Simulation summary

* Ba2LaSbO6 (space group C2/m), (010) surface, 12.1 Å film: PBE+D3(BJ) CBM depth below vacuum 2.29 eV
* Ga6TeSe3S2 (space group Cm, monoclinic), two-dimensional (2D) nanosheet, 3 layers: PBE+D3(BJ) (remark: doubtful) CBM depth below vacuum 4.60 eV
* orthorhombic SrZrO3 (space group Pnma, orthorhombic), (001) surface plane, 8.7 Å film: PBE CBM depth below vacuum 2.15 eV
* TiO2 (space group Pnma, orthorhombic), (001) surface plane, 13.6 Å film: LDA CBM depth below vacuum 4.51 eV [expt.: TiO2 (rutile, P42/mnm): electron affinity 3.9 eV (approximate)]
* In2PAs (space group R3m, rhombohedral), (11-20) surface plane, 8.5 Å film: PBEsol+D3 CBM depth below vacuum 3.89 eV
* Mg4ZnO5 (space group C2/m, monoclinic), (100) surface plane, 4.3 Å film: r2SCAN+rVV10 CBM depth below vacuum 3.65 eV
* Zn2SSe (space group P3m1, trigonal), (11-20) surface plane, 7.8 Å film: LDA CBM depth below vacuum 3.87 eV
* YScN2 (space group P4/mmm, tetragonal), (110) surface plane, 14.2 Å film: WC CBM depth below vacuum 2.98 eV
* In2GaAs3 (space group P3m1, trigonal), (11-20) surface plane, 6.3 Å film: PBEsol CBM depth below vacuum 4.63 eV
* HfS2, two-dimensional (2D) nanosheet: MS2 CBM depth below vacuum 5.13 eV
* cubic CsO4Cl (space group F-43m), (001) surface, 8.1 Å film: PBEsol CBM depth below vacuum 1.40 eV
* tetragonal HfO2, (100) surface plane, 8.9 Å film: HSE06@PBE CBM depth below vacuum 1.36 eV [expt.: HfO2 (phase not stated): electron affinity 2.7 eV]
* skippenite (Bi2Se2Te) (space group R-3m, rhombohedral), two-dimensional (2D) nanosheet, 3 layers: PBE+D3(BJ) CBM depth below vacuum 4.81 eV
* Si4H, two-dimensional (2D) nanosheet, with Br for the outermost H: HSE06 CBM depth below vacuum 4.38 eV
* C (space group Fd-3m), (110) surface, 10.1 Å film, hydrogen-capped: PBEsol CBM depth below vacuum 0.96 eV
* ilmenite-type LiNbO3 (space group R-3), (0001) surface, 9.5 Å film: PBEsol CBM depth below vacuum 2.73 eV [expt.: LiNbO3 (R3c): electron affinity 1.5 eV]
* chalcopyrite MgSiN2 (space group I-42d, tetragonal), (110) surface plane, 6.5 Å film: PBE CBM depth below vacuum 2.92 eV
* ScInN2 (space group P4/mmm, tetragonal), (110) surface plane, 11.4 Å film: r2SCAN+rVV10 CBM depth below vacuum 3.52 eV
* In2GaSe3 (space group P1, triclinic), two-dimensional (2D) nanosheet, 2 layers: PBE+D3(BJ) CBM depth below vacuum 4.41 eV
* HfZrO4 (space group Pmmn, orthorhombic), (010) surface plane, 3.6 Å film: PBE CBM depth below vacuum 2.53 eV
* InAs, (110)-cut slab, about 9 Å thick, with Sb for the outermost As: PBE+D3(BJ) CBM depth below vacuum 3.74 eV
* GeBiSbTe4 (space group R3m, rhombohedral), two-dimensional (2D) nanosheet, 1 layer: rev-vdW-DF2 (remark: doubtful) CBM depth below vacuum 4.99 eV
* α-SnO (space group P4/nmm), sheet, 3 layers: LDA CBM depth below vacuum 3.94 eV [expt.: SnO (P4/nmm): electron affinity 3.8 eV (printed film about 4 nm thick, UPS)]
* marcasite FeS2 (space group Pnnm), (010) surface, 13.5 Å film: HSE06 (remark: doubtful) CBM depth below vacuum 4.44 eV
* SiSn (space group P-6m2, hexagonal), (0001) surface plane, 7.0 Å film, hydrogen-capped: r2SCAN CBM depth below vacuum 3.90 eV
* Sn2SiC (space group R3m, rhombohedral), (11-20) surface plane, 3.8 Å film: r2SCAN CBM depth below vacuum 4.07 eV
* W4MoS10 (space group Cm), sheet, 1 layer: vdW-DF2 CBM depth below vacuum 4.24 eV
* InAl2BP4 (space group P3m1, trigonal), (11-20) surface plane, 7.5 Å film: PBE0@PBE CBM depth below vacuum 3.30 eV
* hexagonal GaTe (space group P63/mmc), sheet, 2 layers: PBE+D3(BJ) CBM depth below vacuum 4.07 eV
* SrCaPBr (space group P4/mmm, tetragonal), (110) surface plane, 12.3 Å film: HSE06 CBM depth below vacuum 2.47 eV
* SiGe (space group Pmma, orthorhombic), (100) surface plane, 9.9 Å film, hydrogen-capped: vdW-DF-cx CBM depth below vacuum 3.44 eV
* rutile GeO2, (001) surface plane, 7.2 Å film: HSE06@PBE CBM depth below vacuum 6.01 eV